Simulation summary

[PET-OMat-S (machine-learned potential)] PtAl7 (Fm-3m): formation energy = -0.23 eV per atom
[r²SCAN+D3(BJ)] AgGaSnO₄ (I4̄): formation energy = -1.35 eV per atom
[HSE06] Sc2PSe (P4/mmm): formation energy = -1.78 eV per atom
[LDA] Sr3PbO4 (I4mm): formation energy = -2.59 eV per atom
[PBEsol] AlAsO4 (Fd-3m): formation energy = -1.77 eV per atom [observed: AlAsO4 (P3121): formation enthalpy = -1431.1 kJ/mol, or -2.4721 eV/atom (298.15 K)]
[OFR2] ScAgGa₂ (P4/mmm): formation energy = -0.39 eV per atom
[SCAN+rVV10] RbKBaSrI6 (R3): formation energy = -2.04 eV per atom
[r2SCAN] Ti₂IrSi₃ (P4/mmm): formation energy = -0.49 eV per atom
[optB86b-vdW] LaAl₂In₃Te₆ (Cm) (remark: doubtful: it includes the strain energy of another functional's geometry): formation energy = -0.51 eV per atom
[LDA] Pb2SeTe (Pmmn): formation energy = -0.49 eV per atom
[HSE06] Cs4OBrI (I4mm) (remark: doubtful: it includes the strain energy of another functional's geometry): formation energy = -1.46 eV per atom
[r²SCAN+SOC] Ca₃PCl₃ (Cmmm): formation energy = -2.32 eV per atom